Simulation summary

[RPBE//rev-vdW-DF2] the reaction SiH4* → SiH3* + H* on Si-terminated C54-TiSi2(111) precovered with 8.8 Si per nm², 1.36 nm² cell (remark: the clean surface's value is doubtful; it binds differently on the clean surface): energy of the transition state less that on the clean surface, both relative to the gas = 0.93 eV
[PBEsol (partly with r²SCAN force constants) + T-matrix and Boltzmann transport] zincblende aluminum phosphide, Zn_Al defect, -1 charge state, 1 × 10²⁰ defects per cm³, excluding phonon scattering by free carriers (remark: the same calculation in r2SCAN missed its lab check on dopants that give free carriers; the defect's scattering is probably a little low): mean phonon-defect scattering rate (1 THz) = 0.12 ns⁻¹, mean phonon-defect scattering rate (1.5 THz) = 1.0 ns⁻¹, mean phonon-defect scattering rate (2 THz) = 7.5 ns⁻¹, mean phonon-defect scattering rate (3 THz) = 120 ns⁻¹, mean phonon-defect scattering rate (4 THz) = 52 ns⁻¹, mean phonon-defect scattering rate (6 THz) = 45 ns⁻¹
[LAK on r²SCAN geometries] In-Ga-O in the amorphous phase (In:Ga at. ratio 1:1), O atom (bonded to 1 In and 2 Ga at 1.82 to 2.14 Å), sample 3, generated by quenching, no defect introduced (remark: such values missed their lab check; a learned potential made the glass): quadrupole coupling C_Q of ¹⁷O = 5.25 MHz
[ωB97M-V//r²SCAN+rVV10] α-cristobalite SiO2(101) with 4.9 single silanols per nm², reaction O-Hf(NEt2)3* + H2O → O-Hf(NEt2)2(OH)* + HNEt2 (co-reactant's ligand exchange; following O-H* + Hf(NEt2)4 → O-Hf(NEt2)3* + HNEt2; the grafted Hf is bonded to one O and one OH of the surface), 1.63 nm² cell (remark: r2SCAN+rVV10 missed its lab check on barriers; a barrierless path may exist; a lower path may exist): activation barrier (from the adsorbed state) = 0.59 eV, transition-state energy (relative to the separated reactants) = -0.15 eV, reverse barrier (from the adsorbed products) = 0.70 eV, overall barrier (largest rise from any state to a later one, desorption included) = 0.80 eV
[r²SCAN+rVV10] otherwise clean Si(001)-2×1, with its top layer of Ge, reaction GeH3* → GeH2* + H* (decomposition of an adsorbed fragment; the group's H moves to a surface Ge atom that is three or more bonds from its site, and its Ge atom bonds to a surface Ge atom that is two bonds from its site) at the two atoms of one dimer (Ge-GeH3 and Ge-H), 2.36 nm² cell: zero-point correction to the activation barrier = -0.07 eV
[GGA-PBEsol] CuAu-I ordered InGaAs2 [P-4m2, #115], P_i migration, an ordered alloy, path: the lowest for long-range travel within one plane, charge +1 (remark: a rival form or path lies close; not checked against measurements): migration volume (positive if pressure raises the barrier) = -2.8 Å³, slope of the migration barrier with tensile biaxial strain in the (001) plane = 78 meV/%, slope of the migration barrier with tensile strain under uniaxial stress along [100] of the tetragonal cell (minimum over orientations) = 18 meV/%, slope of the migration barrier with tensile strain under uniaxial stress along [100] of the tetragonal cell (maximum over orientations) = 53 meV/%
[PBEsol on HSE06 geometries] bixbyite In2O3 [Ia-3], Si on In's site next to interstitial O, charge 0, spin 1/2, on the In site with 6 O at a mean 2.19 Å, about C1 symmetry, nucleus: In with 6 O at 2.07 to 2.28 Å, 2.07 Å from the atom with the most spin (remark: this charge is never the stable one): quadrupole coupling eQVzz/h of ¹¹⁵In = 157 MHz, net spin on the atom (in its Voronoi cell) = -0.004 electrons
[GGA-PBEsol] polar Pca2₁ phase of ZrO2 with 6.25 cat.% Sc and compensating vacancies on 1.56% of O sites, (111) layer strained biaxially by 0%, random alloy modelled by a single Zr30Sc2O63 SQS, no domain walls, long axis as 1 and polarization direction as 3, fluorite taken as the nonpolar reference (remark: not checked against measurements): piezoelectric constant e33 = -1.28 C/m², piezoelectric constant e31 = -1.26 C/m², piezoelectric constant e32 = -1.63 C/m², piezoelectric constant e15 = -0.20 C/m², piezoelectric constant e24 = 0.76 C/m²
[rev-vdW-DF2//r²SCAN+rVV10] bare Ru(0001), reaction Hf(OiPr)4 → C12H27HfO4* + H* (by C-H scission; Hf(OiPr)4 = tetraisopropoxohafnium) at a full inhibitor layer of butanethiol (bound by BuSH → C4H9S* + ½ H2; 5.7 per nm²), less one molecule per cell,, 1.57 nm² cell (remark: not checked against measurements; an unconfirmed saddle): transition-state energy (relative to the separated reactants) = 0.53 eV, activation barrier (from the adsorbed state) = 1.38 eV, shift of the transition-state energy by the inhibitor (inhibited less uninhibited surface, each at its best site) = 2.58 eV
[GGA-PBEsol] P21/c monoclinic phase of Hf0.5Zr0.5O2 with Sr dopants at 3.12% of cation sites and charge-neutralizing O vacancies at 1.56% of sites, epitaxially strained to the (001) plane of the polar phase at +1% biaxial strain, in its own lowest-energy orientation, single Zr16Hf15SrO63 SQS (remark: not checked against measurements): shortest edge of the pseudocubic cell = 5.090 Å, middle edge of the pseudocubic cell = 5.252 Å, longest edge of the pseudocubic cell = 5.305 Å
[transition-state theory on RPBE//r²SCAN+rVV10] otherwise hydrogen-covered germanium (001)-(2×1) surface, reaction Ge2H6(g) → GeH3* + GeH3* (dissociative adsorption) at the two atoms of one dimer (bare Ge and bare Ge), lateral cell area of 2.56 nm² (remark: r2SCAN+rVV10 missed its lab check on barriers): log10 of the rate of crossing the barrier in s⁻¹ (from the gas at 1 Torr, per free site, 300 °C) = -7.0, log10 of the rate of crossing the barrier in s⁻¹ (from the gas at 1 Torr, per free site, 400 °C) = -5.7, log10 of the rate of crossing the barrier in s⁻¹ (from the gas at 1 Torr, per free site, 500 °C) = -4.7
[transition-state theory on optB88-vdW//r²SCAN+rVV10] clean tungsten (110) surface, reaction HfCl4 → HfCl3* + Cl* at a full inhibitor layer of 1,2,4-triazole (bound by triazole → C2H3N3*; 2.7 per nm²), 1.48 nm² supercell, gas pressure 10 Pa (remark: not checked against measurements; with estimated vibrations): Arrhenius activation energy of the reaction from the adsorbed state (250 °C) = 0.11 eV, log10 of the rate constant of the reaction from the adsorbed state in s⁻¹ (250 °C) = 12.0, log10 of the reverse rate constant in s⁻¹ (250 °C) = 8.8, log10 of the forward rate per site in s⁻¹, ignoring the reverse reaction (250 °C) = 4.1
[a mean-field microkinetic model on optB88-vdW//rev-vdW-DF2 (worse than guessing on published processes)] thermal ALD of IrSi on Si-terminated IrSi(011) (axes b < a < c) from Ir(acac)3, then Si2Cl6, then H2, doses: 10 Pa for 2 s then 100 Pa for 10 s then 100 Pa for 10 s, with 5 s purges, acac: acetylacetonate (remark: this model missed its lab check; growth from the precursor alone may be false; the model has no sink for the precursor's carbon, so any that stays limits growth; unlimited, CVD-like growth from an endless supply of gas, off the film's composition, with solid SiO2 favoured): net Ir growth per cycle (400 °C) = 6.6 atoms/nm², net Si growth per cycle (400 °C) = 1.8 atoms/nm²
[r²SCAN-D4//ωB97X-D3(BJ)] the gas-phase dissociation CF3CHFCHF2 → CHF2CFCF3 + H, parent molecule: 1,1,1,2,3,3-hexafluoropropane (remark: not checked against measurements): bond dissociation energy at 0 K = 4.05 eV
[r²SCAN+rVV10] free-standing SnO2 in the rutile structure (P42/mnm, (100) slab, thickness = 6 cation layers), 2×1 surface unit cell, area 30 Å², NH3 adsorbed on both sides, 1 on each (remark: not checked against measurements): mean bond length of NH3 bound to 1 cation (at the surface) = 2.22 Å, mean Bader charge of NH3 bound to 1 cation (at the surface) = 0.14 e, mean bond length of O bound to 2 cations (at the surface) = 2.03 Å, mean Bader charge of O bound to 2 cations (at the surface) = -1.24 e, mean bond length of O bound to 3 cations (at the surface) = 2.09 Å, mean Bader charge of O bound to 3 cations (at the surface) = -1.29 e
[harmonic transition-state theory on r²SCAN+rVV10//rev-vdW-DF2] reaction HCl* + O* → OH* + Cl* on Si-terminated tetragonal MoSi2(112) (remark: the same calculation in rev-vdW-DF2 missed its lab check on barriers; the surface itself rearranges): log10 of the forward rate constant in s⁻¹ (200 °C, per site at unit coverages) = 12.7, log10 of the forward rate constant in s⁻¹ (300 °C, per site at unit coverages) = 12.5, log10 of the forward rate constant in s⁻¹ (400 °C, per site at unit coverages) = 12.3, log10 of the backward rate constant in s⁻¹ (300 °C, per site at unit coverages) = -2.8
[r²SCAN+rVV10] pseudomorphic Ag film on Zr(0001) (remark: this method missed its lab check on wetting; the slab's magnetism may be an artefact): energy per atom to add monolayer 1 from the unstrained bulk metal (negative if it wets) = -0.31 eV, energy per atom to add monolayer 2 from the unstrained bulk metal = 0.20 eV, energy per atom to add monolayer 3 from the unstrained bulk metal = 0.23 eV, change in surface energy from the first monolayer, against the bulk metal = -0.56 J/m², binding energy per atom of the first monolayer against free atoms (positive if bound) = 3.49 eV, energy per atom to bury the first monolayer under the substrate's top layer = 0.76 eV
[r²SCAN+SOC] BaSn5 [P6/mmm, #191], at the r2SCAN equilibrium geometry: mean Fermi velocity = 11.0 ×10⁵ m/s
[r²SCAN+rVV10] Sb-for-Te substitution in a freestanding 2H-phase MoTe2 monolayer (remark: a lower bound, as the guest's own compounds aren't counted; not checked against measurements): formation energy when neutral (Mo-rich, with Sb from solid Sb) = 1.00 eV, formation energy when neutral (Te-rich, with Sb from solid Sb) = 1.33 eV
[ωB97X-D3(BJ)] gaseous C4H2⁺, doublet, cation of: butadiyne: C-H bond length = 1.076 Å, shortest C-C bond length = 1.227 Å, longest C-C bond length = 1.333 Å
[RPBE] Mo [Im-3m], jump of one solute Ir atom into a neighboring Mo vacancy, 2.73 Å jump with fractional vector 0.5, 0.5, 0.5 (remark: not checked against measurements): energy barrier = 0.96 eV
[HSE06 ΔSCF on r²SCAN+rVV10 geometries] bare AlN(10-10), C atom (in CH3; bonded to 3 H, and to Al of the surface) of reacted SiMe4 (split into C3H9Si (on Al and N) and CH3 (on Al)), coverage 1.08 per nm² (remark: not checked against measurements; other products may be lower): core-level C 1s binding-energy shift (relative to C bonded to 3 H and Si in gaseous SiMe4) = -1.94 eV
[scalar-relativistic r²SCAN] an isolated pair of neutral Li and Zr atoms, lowest electronic state found, the interaction energy over the bare nuclei's repulsion (remark: not checked against measurements; r2SCAN's free Zr atom has a configuration that isn't the lowest in CCSD(T)): screening function (1.2 Å apart) = 0.00920, screening function (1.3 Å apart) = 0.00666, screening function (1.4 Å apart) = 0.00490, screening function (1.5 Å apart) = 0.00369, screening function (1.6 Å apart) = 0.00282, screening function (1.8 Å apart) = 0.00138
[r²SCAN with HSE06 band edges] Al7BN8 [Cm], Mo on B's site, an ordered alloy, in the growth that favours it most, with chemical potentials relative to the elements of 0 eV for Mo and -1.66 eV for B (remark: the host itself is unstable; the chemical potentials are unsure; an unsure finite-size correction; not checked against measurements): formation energy with Fermi level at valence band top (charge +3) = -5.33 eV, formation energy with Fermi level at valence band top (charge -4) = 20.41 eV
[HSE] aluminum arsenide, Si_As defect (remark: not checked against measurements): zero phonon line (electron capture at charge 0) = 1.40 eV, relaxation energy (electron capture at charge 0) = 0.29 eV, mean phonon energy (electron capture at charge 0) = 42 meV, lower bound on the Huang Rhys factor (electron capture at charge 0) = 6.9, classical barrier to nonradiative capture (electron capture at charge 0) = 1.06 eV, emission peak if radiative (electron capture at charge 0) = 1.11 eV
[r²SCAN+rVV10//rev-vdW-DF2] Ga(C5H11N)Cl3 in the solid state (where C5H11N has the SMILES string C1CCNCC1), crystalline molecular solid, P-1 symmetry, primitive-cell Z = 2 (remark: the same calculation in rev-vdW-DF2 missed its lab check on differences between like compounds; melting and decomposition are ignored): log10 of the vapor pressure in Pa (25 °C) = -4.4, log10 of the vapor pressure in Pa (125 °C) = 0.5, log10 of the vapor pressure in Pa (175 °C) = 2.1, log10 of the vapor pressure in Pa (225 °C) = 3.4, sublimation temperature at a vapor pressure of 1 Torr = 447 K
[r²SCAN] amorphous In-Ga-Zn oxide (In:Ga:Zn = 4:1:1), O atom (neighbours Zn at 1.93 Å (which has 4 O), In at 2.11 Å (5 O), In at 2.14 Å (5 O); H at 2.25 Å; 2.25 Å from the defect) at interstitial H (charge 0; as H on metal; nearest metals Zn at 1.7 Å, In at 2.5 Å, In at 2.7 Å, Zn at 2.9 Å and In at 3.1 Å) (remark: a learned potential made the glass; the structure isn't a minimum in HSE06; this form is never the stable one in HSE06): net s spin on the atom (in its PAW sphere) = 0.007 electrons, net p spin on the atom (in its PAW sphere) = 0.160 electrons
[r²SCAN] interstitial O2 in amorphous In-Zn-O (In:Zn = 5:1), charge -1, as a superoxide ion, with O bonded to Zn at 2.44 Å, In at 2.60 Å, and O bonded to In at 2.27 Å, In at 2.38 Å (remark: a learned potential made the glass): O-O bond length = 1.334 Å, highest harmonic wavenumber of the defect's atoms, with the host held = 1088 cm-1, mean Bader charge of that O = -0.43 e
[r²SCAN+rVV10] isolated Ta atom on substrate-free 1T-PtS2 single layer with a cross-layer S vacancy pair on nearest-neighbour top and bottom sites, at the saddle point for penetration through the sheet: distance from the sheet's mid-plane = 0.37 Å, Bader charge of Ta = 1.84 e, Hirshfeld moment of Ta = 0.16 μB, net spin moment = 1 μB, shortest Ta-S distance = 2.36 Å, shortest Ta-Pt distance = 2.37 Å
[DD-RSH-CAM] diamond (carbon), Ca_C defect (remark: not converged with the cell's size): transition level above valence band (-1/-2) = 4.06 eV, transition level below conduction band (-1/-2) = 1.50 eV
[r²SCAN+rVV10] ZrO2:Ce (Pca2₁, Ce on 6.25% of cation sites), (111) layer under equibiaxial strain of 0%, one Zr30Ce2O64 special quasi-random cell, domain-wall-free switching through Pbcm with oxygen displaced across the cation layers: mean travel of the anions relative to the cations = 0.721 Å, effective charge of an anion over its travel = -2.03 e
[ωB97X-D3(BJ)] product complex of the gas-phase protolysis Al(N(CH3)2)3 + HI → Al(N(CH3)2)2I + HN(CH3)2, spin multiplicity 1: H-N distance (bond that the reaction forms) = 1.02 Å, H-N Mayer bond order (bond that the reaction forms) = 0.93